ZrGe2O6 in P-31m | rigid-ion Morse (force field) | shear modulus (Hill average): 150.5 GPa | Young's modulus (Hill average): 379.8 GPa | elastic constant C11: 485.9 GPa | elastic constant C12: 173.4 GPa | elastic constant C13: 175.7 GPa | elastic constant C33: 385.2 GPa
NiSiP2 in P-4m2 | MACE-MPA-0 (machine-learned potential) | shear modulus (Hill average): 27.62 GPa | Young's modulus (Hill average): 74.07 GPa | elastic constant C11: 110.1 GPa | elastic constant C12: 39.44 GPa | elastic constant C13: 76.37 GPa | elastic constant C33: 117.8 GPa
CdPb4S3Se2 in I4/mmm | PET-OMAD-S (machine-learned potential) | shear modulus (Hill average): 16.64 GPa | Young's modulus (Hill average): 44.65 GPa | elastic constant C11: 79.01 GPa | elastic constant C12: 49.43 GPa | elastic constant C13: 12.75 GPa | elastic constant C33: 115.2 GPa
La3Ni2Ge2 in Immm | PET-OMat-S (machine-learned potential) | shear modulus (Hill average): 19.14 GPa | Young's modulus (Hill average): 52.15 GPa | Poisson's ratio (Hill average): 0.362 | longitudinal speed of sound in a polycrystal: 3.620 km/s | transverse speed of sound in a polycrystal: 1.682 km/s | elastic Debye temperature: 196.0 K
Ba2PbS3 in P-3m1, lattice parameters set to Ba2CaS3 values | PBEsol | shear modulus (Hill average): 27.81 GPa | Young's modulus (Hill average): 72.38 GPa | elastic constant C11: 94.93 GPa | elastic constant C12: 34.61 GPa | elastic constant C13: 50.63 GPa
Co3In2B2 in Cmmm | MACE-MPA-0 (machine-learned potential) | shear modulus (Hill average): 60.36 GPa | Young's modulus (Hill average): 159.5 GPa | Poisson's ratio (Hill average): 0.321 | longitudinal speed of sound in a polycrystal: 5.161 km/s | transverse speed of sound in a polycrystal: 2.650 km/s | elastic Debye temperature: 388.0 K
In2Al2NSb3 in Pmm2 | PET-OMat-S (machine-learned potential) | shear modulus (Hill average): 23.26 GPa | Young's modulus (Hill average): 60.26 GPa | Poisson's ratio (Hill average): 0.296 | longitudinal speed of sound in a polycrystal: 3.954 km/s | transverse speed of sound in a polycrystal: 2.130 km/s | elastic Debye temperature: 236.4 K
HfFe2Ge in Fm-3m | LDA | shear modulus (Hill average): 118.2 GPa | Young's modulus (Hill average): 303.8 GPa | elastic constant C11: 406.2 GPa | elastic constant C12: 150.9 GPa | elastic constant C44: 112.2 GPa | Poisson's ratio (Hill average): 0.285
MgHg2ZnTe4 in R3m | MACE-MPA-0 (machine-learned potential) | shear modulus (Hill average): 14.47 GPa | Young's modulus (Hill average): 38.25 GPa | elastic constant C11: 59.03 GPa | elastic constant C12: 26.61 GPa | elastic constant C13: 21.04 GPa | elastic constant C33: 66.53 GPa
NiCu2Al4 in Cmmm, lattice parameters set to IrCu2Al4 values | HSEsol (remark: doubtful: the k-mesh, or the interpolation on it, may be too coarse) | shear modulus (Hill average): 79.02 GPa | Young's modulus (Hill average): 190.3 GPa
Ge3P4 in P-43m | LDA | shear modulus (Hill average): 44.74 GPa | Young's modulus (Hill average): 108.1 GPa | elastic constant C11: 109.0 GPa | elastic constant C12: 38.01 GPa | elastic constant C44: 52.21 GPa | Poisson's ratio (Hill average): 0.208
NiAs-type AuSn | PET-OMat-S (machine-learned potential) | shear modulus (Hill average): 19.23 GPa | Young's modulus (Hill average): 52.63 GPa | elastic constant C11: 84.07 GPa | elastic constant C12: 56.45 GPa | elastic constant C13: 50.04 GPa | elastic constant C33: 127.2 GPa; vs measured: Young's modulus 87 GPa (δ, bulk specimen, nanoindentation)
Sc3Pd2Hg in P4/mmm | PET-OMat-S (machine-learned potential) | shear modulus (Hill average): 28.16 GPa | Young's modulus (Hill average): 76.89 GPa | elastic constant C11: 125.9 GPa | elastic constant C12: 79.95 GPa | elastic constant C13: 86.27 GPa | elastic constant C33: 103.9 GPa
InAlPSb in P3m1, on the lattice of InGaPSb | SevenNet-0 (machine-learned potential) | shear modulus (Hill average): 18.25 GPa | Young's modulus (Hill average): 49.08 GPa | elastic constant C11: 81.47 GPa | elastic constant C12: 42.48 GPa | elastic constant C13: 35.00 GPa | elastic constant C33: 85.44 GPa
Ru3Sn4 in R-3m | SevenNet-l3i5 (machine-learned potential) | shear modulus (Hill average): 21.70 GPa | Young's modulus (Hill average): 61.32 GPa | elastic constant C11: 150.0 GPa | elastic constant C12: 110.8 GPa | elastic constant C13: 95.63 GPa | elastic constant C33: 151.5 GPa
Hf2VSi2 in P4/mbm | PET-OMat-S (machine-learned potential) | shear modulus (Hill average): 104.4 GPa | Young's modulus (Hill average): 253.3 GPa | elastic constant C11: 269.4 GPa | elastic constant C12: 101.8 GPa | elastic constant C13: 86.06 GPa | elastic constant C33: 242.2 GPa